When a lone Pd ad-atom on Ru(0001) (unreacted with the surface) is calculated with RPBE (remark: the same calculation in r2SCAN+rVV10 missed its lab check), the binding energy relative to the free atom (positive = bound) is 3.07 eV.
We ran PBEsol on HSE06 geometries on a pair made of a P substitutional on Si and a Mg substitutional on Si (P_Si–Mg_Si) in alpha-quartz SiO2 (P3221) (charge 0, spin 1/2, about C1 symmetry, nucleus: Si with 4 O at 1.60 to 1.65 Å, 1.65 Å from the atom with the most spin) (remark: HSE06, which gave the structure, may spread the hole too far; the isotropic part lacks core polarization) and found that its ²⁹Si isotropic hf coupling (A_xx + A_yy + A_zz)/3 is 24.4 MHz and its ²⁹Si dipolar hyperfine coupling T (A∥ = a_iso + 2T) is -0.72 MHz.
When gaseous IrCl(NH2) (name: amidochloroiridium) is calculated with ωB97X-D3(BJ) (remark: a ground state's spin is unsure), the Ir-Cl internuclear distance is 2.209 Å, the Ir-N internuclear distance is 1.849 Å and the ∠Cl–Ir–N is 152 °.
We ran ωB97M-V/SMD//B3LYP-D4 on the first transition state in the aqueous cleavage of the Si-Si bond of SiH2-SiH2 in the ring SiH2(SiH2)3 (a cluster model of amorphous silicon) by F⁻ (3 further explicit waters, etchant at 1 mol/L, associative path; at this point: Si-F forms) and found that its Si-Si WBO (bond to leaving group) is 0.98, its intrinsic atomic orbital partial charge on the central silicon atom is 0.38 e, its IAO charge q(Si) of the leaving atom is 0.19 e and its Wiberg bond order of the Si–F bond being formed is 0.14.
We ran LAK with a full core hole on r2SCAN geometries on a random O atom in amorphous oxide with a metal composition of In:Ga:Zn = 2:1:1 (defect-free) (remark: such values missed their lab check; a learned potential made the glass) and found that its O K-edge absorption centroid (528–548 eV, 1 eV broadening, calibrated to the measured ZnO peak, maximum over 32 sites) is 539.08 eV, its dispersion (1 s.d.) of oxygen K-edge X-ray absorption centroids across 32 sites is 0.27 eV, its E_centroid (O K-edge XAS, 528–548 eV, 1 eV broadening, calibrated to expt. ZnO peak, avg. of the 4 sites bonded to 2 In + 1 Ga) is 538.79 eV, its site-averaged O K-edge XANES centroid for O coordinated by 2 In + 1 Ga + 1 Zn (4 sites, range 528–548 eV, broadening 1 eV, aligned to the experimental ZnO peak) is 538.60 eV, its centroid of the O K-edge X-ray absorption spectrum between 528 and 548 eV, broadened by 1 eV, aligned to the experimental peak of ZnO and averaged over the 4 sites where O is coordinated by 3 In is 538.13 eV and its E_centroid (O K-edge XAS, 528–548 eV, 1 eV broadening, calibrated to expt. ZnO peak, avg. of the 5 sites bonded to 3 In + 1 Zn) is 538.23 eV.
We ran rev-vdW-DF2 on r2SCAN+rVV10 geometries on the reaction Si-N + HF → Si-F + H-N of one molecule with one Si-N bond in Si4O5N2 glass (at one 1.73 Å bond picked as typical, with the attacked Si bonded to 2 O and 2 N, and the leaving N to 3 Si at angles of 131° and 131° to the bond) (remark: barely checked against measurements; a learned potential made the glass; probably about 0.2 eV too low, to judge by coupled cluster on molecules; the highest of 2 saddles; the attacked bond doesn't fully break; a higher saddle may lie on the way) and found that its TS energy (relative to the isolated molecule and bare glass) is 0.86 eV and its activation energy relative to the molecule's lowest-energy state next to the bond is 1.30 eV.
We ran ωB97M-V//ωB97X-D3(BJ) on gas-phase fragmentation of the TaO(OH)⁻ anion to O⁻ and neutral Ta(OH) (remark: not checked against measurements) and found that its dissociation energy (T = 0 K) is 7.72 eV.
When an Au substitutional on Ga (Au_Ga) in CuAu-ordered GaAlAs2 (P-4m2) (an ordered alloy) is calculated with HSE06, the d_NN(Au–As) at q = +1 is 2.47 Å and the distance of the Au atom from the lattice site, charge +1 is 0.13 Å.
When CH3CCH on tetragonal MoSi2(112) with Si termination is calculated with rev-vdW-DF2 (remark: this method missed its lab check on binding energies), the ΔG_ads (harmonic approximation, 200 °C, 10 Pa) is -0.78 eV, the ΔG_ads (harmonic approximation, 300 °C, 10 Pa) is -0.50 eV and the ΔG_ads (harmonic approximation, 400 °C, 10 Pa) is -0.22 eV.
We ran r2SCAN on polar orthorhombic ZrO2 with Ti substituting for 6.25% of the cations (clamped to the polar phase's (001) plane at 0% biaxial strain, in its own lowest orientation, one quasi-random Zr30Ti2O64 cell) (remark: not checked against measurements) and found that its short lattice constant of the pseudocubic cell is 5.053 Å, its intermediate edge length of the pseudocubic cell is 5.085 Å and its largest pseudocubic lattice parameter is 5.288 Å.
We ran ωB97X-D3(BJ) on gaseous LaCl3 (name: lanthanum trichloride) and found that its Hirshfeld charge of the lanthanum atom is 0.98 e and its partial charge per Cl atom (Hirshfeld) is -0.33 e.
When oxygen vacancy near the a-SiO2/a-InGaZnO4 interface (model 2) (6.4 Å into the amorphous InGaZnO4 from interface 2, total charge 0, reaction: the O vacancy + H2 → 2 H on its cations) is calculated with HISS (remark: one path at one site in one model; an end point may not be fully relaxed; not checked against measurements), the final-state energy relative to the isolated neutral site and gas-phase H2 is 0.28 eV.